[MACE-MPA-0 (machine-learned potential)] Pb6S5Te [P2/m], (110) surface, 3.7 Å film: E_surf = 0.35 J/m²
[HSE06] BaSb2O6 [P-31m]: elastic stiffness coefficient c44 = 34.14 GPa, isotropic Poisson ratio (VRH) = 0.301, longitudinal wave velocity of the polycrystalline aggregate = 5.305 km/s, transverse acoustic velocity vT in polycrystalline form = 2.833 km/s, elastic Debye temperature θD = 375.5 K
[r²SCAN] Ir3Co [I4/mmm], (100) slab, t_film = 5.6 Å: E_surf = 3.01 J/m²
[PET-OMAD-S (machine-learned potential)] LaTaSi3 [P63/mmc]: elastic stiffness coefficient c44 = 59.11 GPa, isotropic Poisson ratio (VRH) = 0.264, longitudinal wave velocity of the polycrystalline aggregate = 5.503 km/s, transverse acoustic velocity vT in polycrystalline form = 3.117 km/s, elastic Debye temperature θD = 388.3 K
[r²SCAN] Mg5Cd3S8 [P-4], Cu_{Cd} center (site 1 of 2), 1 out of 6: unit-cell parameter a = 5.693 angstrom, lattice constant c = 11.42 angstrom, average distance from the impurity site to the 4 nearest atoms = 2.334 angstrom, per-atom volume change ΔV/V0 = -2.016 %
[HISS] CaMg2Cu4 [I4/mcm], (100) surface, 7.7 Å film: calculated energy gap = 0.00 eV
[PET-OMAD-S (machine-learned potential)] ScGaAlP3 [C222]: cell volume per atom = 22.0 A^3/atom
[r²SCAN] antifluorite Na2Se [Fm-3m], S substituting for Se, 1 in 8: unit-cell parameter a = 6.736 angstrom, average distance from the impurity site to the 8 nearest atoms = 2.867 angstrom, per-atom volume change ΔV/V0 = -1.329 %
[HSE06] NbWB [Cmcm], (100) slab, t_film = 9.7 Å (remark: doubtful: it includes the strain energy of another functional's geometry): E_surf = 4.37 J/m²
[HSE06@PBE] PbCdSe2 [P63mc], (10-10) slab, t_film = 7.3 Å: calculated energy gap = 2.09 eV
[r2SCAN+rVV10] FePd8Ni2 [C2/m]: mean density of states in a window of roughly ±0.4 eV centred on EF = 0.837 states/eV per atom, DOS spin polarization near EF = -54.97 %, highest spin magnetic moment among all atomic sites = 3.589 Bohr magnetons
[r²SCAN] ZrPt6Zn5 [C2/m], Vac_{Zn}⁰ center (site 3 of 3), periodic cell with 36 atoms: avg. 1NN radial relaxation around the defect (+ outward, − inward) = -0.033 angstrom, largest host-atom relaxation distance = 0.128 angstrom
[LAK] SeO2 [Pmc21]: calculated energy gap = 4.33 eV
[PBEsol+D3] chalcopyrite ZnSiP2, Bi_{Si} center, 1 out of 8: calculated widest band gap in the vicinity of the Fermi level = 0.460 eV, calculated energy separation between the highest filled and lowest empty states = 0.000 eV [expt.: undoped ZnSiP2 (chalcopyrite, I-42d): band gap = 2.07 eV (pseudodirect)]
[LDA] PdNiGe [P31m], Sn_{Ge} center (next to 6 Ni and 3 Pd), 1 out of 9: mean density of states in a window of roughly ±0.4 eV centred on EF = 0.340 states/eV per atom
[vdW-DF] ZnTe [P6422], Si_{Zn} center, with 8.33% silicon: calculated widest band gap in the vicinity of the Fermi level = 0.454 eV, calculated energy separation between the highest filled and lowest empty states = 0.454 eV [expt.: undoped ZnTe (F-43m): band gap = 2.26 eV (bulk)]